[r2SCAN meta-GGA] MgPt6Cu intermetallic [Fm-3m]: modulus of rigidity = 77.9 GPa, E = 209 GPa, Poisson's ratio = 0.34, ρ = 17.6 g cm⁻³, modulus of hydrostatic compression = 224 GPa, universal anisotropy index (5G_V/G_R + K_V/K_R − 6) = 0.38